DFT results

| Formula | Space group | Case | Theory | Surface energy per unit area [J m-2] |
|---|---|---|---|---|
| CaFePN | P4/nmm | (100) surface, 3.6 Å film | MACE-MPA-0 (machine-learned potential) | 1.5 |